Compound & Symmetry & Method & Result \\
\hline
Cu$_2$O$_2$ScSe$_2$Y & P4mm, #99 & r²SCAN & nearest neighbours (Sc–O) 2.10 Å; nearest neighbours (Y–O) 2.23 Å; nearest neighbours (Cu–Se) 2.47 Å \\
HfZrZn6 & P-6m2 & r²SCAN & volume 16 Å³ per atom \\
Ca$_2$Pd$_3$Pt$_6$Sr & R$\bar{3}$m, #166 & r²SCAN & plasma frequency 3.57 eV; rms Fermi velocity 4.08 ×10⁵ m/s; resistivity times mean free path 17.6 ×10⁻¹⁶ Ω m²; lowest plasma frequency 1.83 eV; highest plasma frequency 4.18 eV; resistivity times mean free path along best axis 13.1 ×10⁻¹⁶ Ω m² \\
AuIn$_2$La$_6$ & P$\bar{6}$2m, #189 & r²SCAN & mean Bader basin volume (La) 30.1 Å³; mean Bader basin volume (Au) 34.3 Å³; mean Bader basin volume (In) 40.0 Å³ \\
Co$_2$Zr$_{13}$ & P$\bar{1}$, #2 & r²SCAN & shear modulus 25.9 GPa; Young's modulus 71.2 GPa; Poisson ratio 0.38; density 6.66 g/cm³; hydrostatic bulk modulus 95.6 GPa; universal anisotropy index 0.68 \\
Ca4Zn2N & I41/amd & r²SCAN & elastic constant (C11) 83.0 GPa; elastic constant (C12) 28.3 GPa; elastic constant (C13) 29.1 GPa; elastic constant (C33) 53.5 GPa; elastic constant (C44) 29.7 GPa; elastic constant (C66) 32.2 GPa \\
C$_4$H$_{10}$Cl$_2$FeN$_2$ & C2/c, #15 & r2SCAN+rVV10 & electron effective mass 6.80 electron masses \\
C16H12FIO3S & P-1 & r2SCAN+rVV10 & field gradient Vzz (S) 1.27 ×10²¹ V/m²; field gradient's asymmetry (S) 0.29; quadrupole coupling size (S) 2.14 MHz; highest NQR line (S) 1.08 MHz; field gradient Vzz (I) 106 ×10²¹ V/m²; field gradient's asymmetry (I) 0.03 \\
Al$_2$Ge$_3$Sr$_3$ & Cmcm, #63 & r²SCAN & resistivity times mean free path along worst axis 301 ×10⁻¹⁶ Ω m² \\
Cu2SeBr3 & C2/m & r2SCAN+rVV10 & plasma frequency 1.44 eV; rms Fermi velocity 2.26 ×10⁵ m/s; resistivity times mean free path 60.1 ×10⁻¹⁶ Ω m²; lowest plasma frequency 0.51 eV; highest plasma frequency 2.34 eV; resistivity times mean free path along best axis 23.3 ×10⁻¹⁶ Ω m² \\
SnP & I4mm & r²SCAN & field gradient Vzz (Sn) -2.90 ×10²¹ V/m²; field gradient's asymmetry (Sn) 0.00; field gradient Vzz (P) -2.13 ×10²¹ V/m²; field gradient's asymmetry (P) 0.00 \\
Ba$_7$In$_3$O$_2$ & Cmmm, #65 & r²SCAN & elastic constant (C11) 53.5 GPa; elastic constant (C12) 22.5 GPa; elastic constant (C13) 26.2 GPa; elastic constant (C22) 51.6 GPa; elastic constant (C23) 20.4 GPa; elastic constant (C33) 53.1 GPa \\